At the PET-MAD-S 1.6+D3(BJ) (machine-learned potential) level, ordered Hf₀.₅Ti₀.₅Br₄ (P2) shows a bulk modulus B of 13 GPa. At the PET-OMat-S (machine-learned potential) level, WMoCuLi₂O₈ (P1) shows a bulk modulus B of 79 GPa. According to PET-OMat-S (machine-learned potential), Re₄YLaSi₂C₂ (Amm2) has a bulk modulus B of 198 GPa. At the r2SCAN level, Au (Fm3̄m) shows a bulk modulus B of 155 GPa. As measured, it has a bulk modulus of 166 GPa (fcc). According to rVV10, WNbSe₃Te (P3m1) has a bulk modulus B of 45 GPa. According to MACE-MPA-0 (machine-learned potential), AlScYN₃ (P2/m) has a bulk modulus B of 180 GPa. At the rigid-ion Morse (force field) level, MgZnGe2O6 (R3) shows a bulk modulus B of 189 GPa. According to PET-OMat-S+D3(BJ) (machine-learned potential), ordered Ge₀.₅Si₀.₅P (Cm) has a bulk modulus B of 29 GPa. At the PBE+D3(BJ) level, BiSbSTe2 (R3m) shows a bulk modulus B of 40 GPa. At the PET-OMat-S (machine-learned potential) level, Li4Zn4As3P (P-43m) shows a bulk modulus B of 65 GPa. At the rev-vdW-DF2 level, cubic perovskite CdCsBr₃ (Pm3̄m) shows a bulk modulus B of 28 GPa. According to PBEsol, ZnCdSn2O6 (R3) has a bulk modulus B of 148 GPa. At the MACE-MPA-0 (machine-learned potential) level, Mo2CrWB16 (P-1) shows a bulk modulus B of 281 GPa. According to PET-OMAD-S (machine-learned potential), In4Sb3As (P-43m) has a bulk modulus B of 43 GPa. At the SevenNet-0 (machine-learned potential) level, Sb₂ScFeO₆ (R3m) (remark: not the ground state) shows a bulk modulus B of 69 GPa. According to Stillinger-Weber (force field), ordered Cd₀.₇₅Hg₀.₂₅S₀.₂₅Te₀.₇₅ (R3m) has a bulk modulus B of 47 GPa. At the MACE-MPA-0 (machine-learned potential) level, ordered LiTa₀.₅Nb₀.₅O₃ (Amm2) shows a bulk modulus B of 64 GPa. At the PET-OMat-S (machine-learned potential) level, ordered InCl₀.₅I₀.₅ (C2/m) shows a bulk modulus B of 10 GPa. At the MACE-MPA-0 (machine-learned potential) level, Sn2GeSi (R3m) shows a bulk modulus B of 49 GPa. According to SevenNet-l3i5 (machine-learned potential), Pb2Al3GaO8 (P1) has a bulk modulus B of 62 GPa. At the MACE-MPA-0 (machine-learned potential) level, Sn₃SiGe₈ (P31m) shows a bulk modulus B of 62 GPa. At the PET-OMat-S (machine-learned potential) level, Hf4Ti3IrSi8 (Pm) shows a bulk modulus B of 152 GPa. According to PET-MAD-S 1.6 (machine-learned potential), Al₅In₂AsSb₃P₃ (Cm) has a bulk modulus B of 60 GPa. According to SevenNet-0 (machine-learned potential), ordered Sn₀.₂Si₀.₃Ge₀.₅ (P3m1) has a bulk modulus B of 56 GPa. At the PBEsol+D3(BJ) level, Cs₆Cl₅Br (Cmmm) shows a bulk modulus B of 23 GPa. According to PET-MAD-S 1.6 (machine-learned potential), NbZrHfN₃ (Imm2) has a bulk modulus B of 231 GPa. According to PET-OMAD-S (machine-learned potential), Cd₅MgSSe₂Te₃ (Cm) has a bulk modulus B of 45 GPa. At the PBEsol level, ordered In₀.₂Ga₀.₈As (I4̄) shows a bulk modulus B of 66 GPa. According to PET-OMAD-S (machine-learned potential), ordered Cs₁.₅K₀.₅PdCl₄ (Fmmm) has a bulk modulus B of 12 GPa. According to PET-OMAD-S (machine-learned potential), Sn₄Cu (Ccce) has a bulk modulus B of 56 GPa. According to PBEsol, ordered Mg₀.₅Cd₀.₅Sn₀.₅Ge₀.₅O₃ (R3) has a bulk modulus B of 178 GPa. According to CHGNet 0.3.0 (machine-learned potential), ZnCdNi4O8 (I-4m2) has a bulk modulus B of 107 GPa.